First-principles data

When the reaction Ir(MeCp)* + O* → Ir(cyclo[C(CH2)CHCHCHCH])* + OH* on Ir(100) is calculated with r2SCAN+rVV10//rev-vdW-DF2 (remark: the same calculation in rev-vdW-DF2 missed its lab check), the energy barrier measured from the isolated adsorbed reactants is 1.08 eV.
When the reaction Rh(MeCp)(chd)* + O* → Rh(cyclo[CH2CHCHCHCHCH])(MeCp)* + OH* on Rh(100) (chd: 1,3-cyclohexadiene) is calculated with r2SCAN+rVV10//rev-vdW-DF2 (remark: the same calculation in rev-vdW-DF2 missed its lab check; an adsorbed state has a lower form, perhaps behind a barrier; a lower minimum lies just before the saddle; the top lies below the separated reactants or products), the energy barrier measured from the isolated adsorbed reactants is -0.74 eV.
We ran optB88-vdW//rev-vdW-DF2 on the reaction MoCl5* + Al* → MoCl4* + AlCl* on Mo(321) precovered with 5.4 Al per nm² (1.11 nm² cell) (remark: the same calculation in rev-vdW-DF2 missed its lab check on clean surfaces' barriers; it may split as it lands) and found that its energy barrier measured from the isolated adsorbed reactants is 0.16 eV.
We ran r2SCAN+rVV10//rev-vdW-DF2 on the step RuOF<sub>4</sub>* + Si* → RuOF<sub>3</sub>* + SiF* on Ru(0001) with a preadsorbed Si coverage of 11.8 nm⁻² (supercell area of 1.02 nm²) (remark: the same calculation in rev-vdW-DF2 missed its lab check on clean surfaces' barriers; the surface itself rearranges; an adsorbed state may be short-lived; it may split as it lands; the layer has a lower arrangement that the search missed; the barrier may be too high, as the path starts above the reactants' lowest state; the layer rearranges into a higher form than its reference, and a lower one may exist; only an estimate, as no saddle converged) and found that its energy barrier measured from the isolated adsorbed reactants is 1.71 eV.
We ran rev-vdW-DF2 on the reaction Al(N(CH3)2)* + H* → Al* + HN(CH3)2* on Al-terminated D023-ZrAl3(110) (remark: this method missed its lab check; the saddle is only one stage's, and another may be higher; DFT didn't follow the whole path) and found that its energy barrier measured from the isolated adsorbed reactants is 1.65 eV.
When the reaction Co(iPr-amd)2* + H* → Co(iPr-amd)* + HiPr-amd* on Si-terminated CoSi2(111) (HiPr-amd: N,N'-diisopropylacetamidine, iPr-amd: N,N'-diisopropylacetamidinate) is calculated with rev-vdW-DF2 (remark: this method missed its lab check; the saddle is only one stage's, and another may be higher; DFT didn't follow the whole path), the energy barrier measured from the isolated adsorbed reactants is 1.05 eV.
We ran RPBE//rev-vdW-DF2 on the reaction Ni(tmeda)(CH3)Cl* + H* → Ni(tmeda)Cl* + CH4* on Al-terminated NiAl(100) (tmeda: tetramethylethylenediamine) (remark: a bond is so stretched that an adsorbate may be little more than its pieces) and found that its energy barrier measured from the isolated adsorbed reactants is 1.52 eV.